Calculated properties

a shorted capacitor of wurtzite Al0.67Sc0.33N (0001) between Ti-ended TiN(111) electrodes, 8 cation planes thick, ordered alloy with zigzag chains of the rarer cation, rock-salt TiN strained to fit the film, abrupt single-domain model, with 1/3 N removed for each outermost cation at its top interface, polarized away from the top interface; PBEsol with a finer k-mesh on r2SCAN+rVV10 geometries (remark: not checked against measurements; the electrode is strained by up to 5.6%; includes any change in the interface's reconstruction); energy change from the stoichiometric interface (relative to N2 at 0 K, uncorrected): 3.06 eV per N removed
short-circuited Al(111)/wurtzite Al0.67Sc0.33N(0001)/Al(111) capacitor, 8 cation planes thick, ordered alloy with zigzag chains of the rarer cation, fcc Al strained to fit the film, abrupt single-domain model, with 1/3 N removed for each outermost cation at its top interface, polarized away from the top interface; LDA on r2SCAN+rVV10 geometries (remark: not checked against measurements; an electrode reconstructed in the reference capacitor; includes any change in the interface's reconstruction); energy change from the stoichiometric interface (relative to N2 at 0 K, uncorrected): 3.69 eV per N removed